Simulation summary

With the study of adsorption in HSE06+D4 (starting from r2SCAN's structures), we obtain for the (001) surface plane of CeZnMoO₆ (P2₁2₁2) (slab: large) an OH adsorption energy (HSE06+D4) of 2.29 eV.
Calculations on the (100) surface of Mn2Cr(BO3)3 (C2/c) (slab: large) with the study of adsorption in HSE06+D4 (starting from r2SCAN's structures) yield an OH adsorption energy (HSE06+D4) of 1.40 eV.
Calculations on the (011) surface of MgNiHfTi3O10 (P2/m) (slab: large) with the study of adsorption in HSE06+D4 (starting from r2SCAN's structures) yield an OH adsorption energy (HSE06+D4) of 1.28 eV.
With the study of adsorption in HSE06+D4 (starting from r2SCAN's structures), we obtain for the (100) surface of BiSb2O6 (C2/c) (slab: large) an OH adsorption energy (HSE06+D4) of 1.77 eV.
Calculations on the (101̄) surface plane of GaAlO₃ (P2/c) (slab: large) with the study of adsorption in HSE06+D4 (starting from r2SCAN's structures) yield an OH adsorption energy (HSE06+D4) of 1.42 eV.
Calculations on the (0001) surface plane of TiCu₃ (P6₃/mmc) with the study of adsorption in HSE06+D4 (starting from r2SCAN's structures) yield an OH adsorption energy (HSE06+D4) of -0.39 eV.
With the study of adsorption in HSE06+D4 (starting from r2SCAN's structures), we obtain for the (010) surface plane of AgGaV₂O₇ (P2₁/c) (slab: large) an OH adsorption energy (HSE06+D4) of 1.80 eV.
Calculations on the (001) surface plane of AuHf₃₀SbC₁₅TeBr₂₈ (Cm) with the study of adsorption in HSE06+D4 (starting from r2SCAN's structures) yield an OH adsorption energy (HSE06+D4) of -0.23 eV.
Calculations on the (010) surface plane of CsNb₃O₈ (Cmcm) with the study of adsorption in HSE06+D4 (starting from r2SCAN's structures) yield an OH adsorption energy (HSE06+D4) of 2.43 eV.
With the study of adsorption in HSE06+D4 (starting from r2SCAN's structures), we obtain for the (110) surface plane of LiZn₂GaO₄ (Pmn2₁) (slab: large) an OH adsorption energy (HSE06+D4) of 1.88 eV.
Calculations on the (0001) surface plane of NiGeO₃ (R3̄) (slab: large) with the study of adsorption in HSE06+D4 (starting from r2SCAN's structures) yield an OH adsorption energy (HSE06+D4) of 1.28 eV.
Calculations on the (101) surface plane of LaMg₂Zn₄ (I4/mmm) with the study of adsorption in HSE06+D4 (starting from r2SCAN's structures) yield an OH adsorption energy (HSE06+D4) of -1.66 eV, a ΔE_ads of Cl (HSE06-D4) of -2.33 eV and a difference in adsorption energies (Cl minus OH) at the HSE06-D4 level of -0.67 eV.
With the study of adsorption in HSE06+D4 (starting from r2SCAN's structures), we obtain for the (100) surface plane of β-Ga₂O₃ an OH adsorption energy (HSE06+D4) of 2.33 eV.
With the study of adsorption in HSE06+D4 (starting from r2SCAN's structures), we obtain for the (010) surface plane of Bi₈Al₂CrSi₉O₃₆ (Pm) (slab: large) (remark: on one of two sides that nearly tie) an OH adsorption energy (HSE06+D4) of 2.54 eV.
Calculations on the (100) surface of Aurivillius-phase SrBi2Ta2O9 (Cmc21) with the study of adsorption in HSE06+D4 (starting from r2SCAN's structures) yield an OH adsorption energy (HSE06+D4) of 2.01 eV.